Computed values

monoclinic hafnium(IV) oxide, La<sub>Hf</sub>-F<sub>O</sub> pair, charge +1, spin 1/2, on the O site with 3 Hf at a mean 2.08 Å, about C1 symmetry, nucleus: F with 2 Hf at 2.08 to 2.23 Å and 1 La at 2.32 Å, part of the defect, 3.11 Å from the atom with the most spin by HSE06 hybrid DFT (remark: in a test radical the isotropic part was over 25% off the all-electron value) → a<sub>iso</sub>(¹⁹F) -0.06 MHz, axial component b of the fluorine-19 hyperfine interaction (A∥ = a<sub>iso</sub> + 2b) 1.32 MHz
A-lanthanum sesquioxide, Vac<sub>La</sub>-F<sub>O</sub> pair, charge -3, spin 1/2, on the O site with 4 La at a mean 2.39 Å, about Cs symmetry, nucleus: F with 3 La at 2.48 to 2.49 Å, part of the defect, 2.48 Å from the atom with the most spin by PBEsol on HSE06 geometries (remark: in a test radical the isotropic part was over 25% off the all-electron value) → a<sub>iso</sub>(¹⁹F) 6.15 MHz, axial component b of the fluorine-19 hyperfine interaction (A∥ = a<sub>iso</sub> + 2b) 21.2 MHz
gallium mononitride (GaN), F<sub>i</sub>-Mn<sub>Ga</sub> pair, charge +2, spin 1/2, about Cs symmetry, nucleus: F with 2 Ga at 1.91 Å and 1 N at 2.04 Å, part of the defect, 3.1 Å from the atom with the most spin by PBEsol on HSE06 geometries (remark: may be spin-contaminated; in a test radical the isotropic part was over 25% off the all-electron value) → a<sub>iso</sub>(¹⁹F) -60.5 MHz, axial component b of the fluorine-19 hyperfine interaction (A∥ = a<sub>iso</sub> + 2b) -28.2 MHz
magnesium monoxide (MgO), N<sub>O</sub>-F<sub>O</sub> pair, charge +1, spin 1/2, about C2 symmetry, nucleus: F with 6 Mg at 2.17 to 2.25 Å, part of the defect, 2.98 Å from the atom with the most spin by DD-PBE0 on HSE06 geometries → a<sub>iso</sub>(¹⁹F) -13.5 MHz, axial component b of the fluorine-19 hyperfine interaction (A∥ = a<sub>iso</sub> + 2b) 0.96 MHz, spin density integrated over the atom's Voronoi cell -0.002 electrons
α-quartz silicon(IV) oxide, S<sub>O</sub>-F<sub>O</sub> pair, charge 0, spin 1/2, about C1 symmetry, nucleus: F with 1 Si at 1.58 Å, part of the defect, 2.88 Å from the atom with the most spin by PBEsol on HSE06 geometries (remark: this charge is never the stable one; in a test radical the isotropic part was over 25% off the all-electron value) → a<sub>iso</sub>(¹⁹F) 0.65 MHz, axial component b of the fluorine-19 hyperfine interaction (A∥ = a<sub>iso</sub> + 2b) 1.18 MHz
4H-carborundum [P6<sub>3</sub>mc], F<sub>i</sub>-Cl<sub>C</sub> pair, 4H polytype, charge -1, spin 1/2, on the hexagonal site of C, about C1 symmetry, nucleus: F with 1 Si at 1.77 Å, part of the defect, 2.84 Å from the atom with the most spin by r2SCAN on HSE06 geometries (remark: in a test radical the isotropic part was over 25% off the all-electron value) → a<sub>iso</sub>(¹⁹F) -2.13 MHz, axial component b of the fluorine-19 hyperfine interaction (A∥ = a<sub>iso</sub> + 2b) 1.38 MHz
bixbyite In2O3 [Ia-3], Zn on In's site next to interstitial F, charge -1, spin 1/2, on the In site with 6 O at a mean 2.18 Å, about C1 symmetry, nucleus: F with 2 In at 2.13 to 2.15 Å and 1 O at 2.34 Å, part of the defect, 2.34 Å from the atom with the most spin by PBEsol on HSE06 geometries (remark: in a test radical the isotropic part was over 25% off the all-electron value) → a<sub>iso</sub>(¹⁹F) 60.5 MHz, axial component b of the fluorine-19 hyperfine interaction (A∥ = a<sub>iso</sub> + 2b) 137 MHz